compound; space group; experimental value; method; net spin moment [μ_B/atom]
nickel gallium americium sulfide (NiGaAm3S7); P6_3; -; r²SCAN; 1.5
RbLiNpCl6; P-31c; -; r2SCAN+U; 0.3
manganese nickel phosphide (MnNiP2); Pmc2_1; -; r²SCAN; 0.0
rubidium beryllium uranium sulfide (RbBeUS4); P2_1/m; -; r²SCAN; 0.0
manganese thorium nitride (MnTh2N4); I4/mmm; -; r²SCAN; 0.0
GaCr3VSe8; R3m; -; r²SCAN; 0.8
uranium iron arsenide (UFeAs); C2/m; -; r²SCAN; 0.0
TlAgIrF6; C2; -; r²SCAN; 0.1
vanadium nickel nitride (V4Ni2N); Fd-3m; -; r²SCAN; 0.0
MnAl6Si4O19; P2_1/m; -; r2SCAN+U; 0.0
lanthanum copper rhodium oxide (La2CuRhO6); P-1; -; r2SCAN+U; 0.2
CaNb(BO3)2; R-3; -; r²SCAN; 0.1
rubidium lanthanum plutonium oxide (Rb3La3PuO8); R-3m; -; r²SCAN; 0.3
TaFe4Ga intermetallic; F-43m; -; r²SCAN; 1.3
Ba2MnSe2F2; P-4m2; -; r²SCAN; 0.0
potassium iron palladium chloride (KFe2PdCl8); C2/m; -; r2SCAN+U+rVV10; 0.0
bismuth cobalt gallium oxide (Bi2CoGaO6); Cm; -; r2SCAN+U; 0.0
Fe6CoRh intermetallic; Cmmm; -; r²SCAN; 2.4
ZrCrAl5 intermetallic; P4/mmm; -; r²SCAN; 0.4
Sr3MgZn3 intermetallic; Cmcm; -; r²SCAN; 0.0
Co(H2PO4)2·2H2O; P2_1/c; -; r2SCAN+U+rVV10; 0.0
LiFe4CrO8; C2/m; Li0.5Fe2Cr0.5O4 (alloy, spinel): saturation moment per atom 0.214 μB (0 K); r2SCAN+U; 0.2
Fe5O(PO4)3; P-1; -; r2SCAN+U; 0.0
strontium calcium fluoride (SrCaF5); P4/mmm; -; r²SCAN; 0.1
ScTi2Zn6 intermetallic; P6/mmm; -; r²SCAN; 0.0
YSc3Zn4; P4/mmm; -; r²SCAN; 0.0
Sr6MgAu intermetallic; Amm2; -; r²SCAN; 0.1
Zr6TiAl5 intermetallic; Immm; -; r²SCAN; 0.0
Tl2NpTe2O8; P-1; -; r2SCAN+U; 0.0
Pd5Ag; Pmmn; -; r²SCAN; 0.2
Ba2Mg2Zn intermetallic; C2/c; -; r²SCAN; 0.1
VNiPt2 intermetallic; Pmmn; -; r²SCAN; 0.0